DFT results

With optB88-vdW, we obtain for gamma′-Ni3Al a magnetization M of 0.16 μB per atom. Experiment gives it a saturation moment per atom of 0.0575 μB (L12). With HSE06@PBE, we obtain for an ultrathin sheet of SnBiSbTe4 (P2_1/m, No. 11) (2 monolayers) an electron affinity χ of 4.19 eV. With optB88-vdW, we obtain for the (11-20) surface of InGaAs2 (P3m1) (6.3 Å film) a calculated lowest direct band-gap energy E_dir of 1.255 eV. Experiment gives Ga0.5In0.5As (alloy, F-43m) a band gap of 0.72 eV (polycrystal, 300 K, direct, n = 5e16 to 2.5e18 cm-3, photoconductivity). With DFT-LDA, we obtain for an ultrathin sheet of scacchite (MnCl2) (1L) (remark: not the ground state) a largest single-site spin moment (m_max) of 4.325 μ_B.